1. NbN, (10-10) thin film, about 8 Å thick: GGA-PBE electronic density of states near the Fermi level (within about 0.2 eV) 0.468 states/eV per atom